HfTi2Sb (P42/mmc, no. 131) by r2SCAN → volume 19 Å³ per atom
Li2NiAl3 (P3m1, no. 156) by PBE → volume 14 Å³ per atom
NaGe2As2 (R-3m, no. 166) by r²SCAN+rVV10 → volume 22 Å³ per atom
Tl4Nb2O7 (P-3m1, no. 164) by r2SCAN → volume 20 Å³ per atom